Calculated properties

Calculations on Ta2WV2 (R-3m, #166) with DFT-PBEsol yield a D(E) averaged from about 0.2 eV below to about 0.2 eV above E_F of 1.272 states/eV per atom, a Voigt–Reuss–Hill shear modulus of 57.72 GPa, a Hill-averaged Young's modulus of 159.3 GPa, a C11 of 291.1 GPa, a C12 of 180.4 GPa and a C13 of 187.0 GPa.